AuCs<sub>3</sub>Ge<sub>4</sub> (space group Pmmn), (001) surface, film thickness 12.2 Å; r2SCAN+D3(BJ)-ATM; ionization potential: 2.95 eV
Ge<sub>5</sub>La<sub>2</sub>Pd<sub>3</sub> (space group C2/c), neutral antisite Ge on the Pd sublattice (5-fold site), 40-atom cell, chemical potentials of the pure elements; HSE06 hybrid DFT (remark: doubtful: it includes the strain energy of another functional's geometry); defect formation energy: 2.17 eV